Simulation summary

SiGe2N4 (#74) by MS2 (remark: doubtful: it includes the strain energy of another functional's geometry) → mixing enthalpy with respect to Fd-3m Si3N4 and Fd-3m Ge3N4 -3.389 meV atom⁻¹
γ-Si2GeN4 by MACE-MPA-0 (machine-learned potential) → mixing enthalpy with respect to Fd-3m Si3N4 and Fd-3m Ge3N4 -56.96 meV atom⁻¹
ordered Si0.5Ge2.5N4 (#166) by PBE+D3(BJ) (remark: doubtful: it includes the strain energy of another functional's geometry) → mixing enthalpy with respect to Fd-3m Si3N4 and Fd-3m Ge3N4 1.452 meV atom⁻¹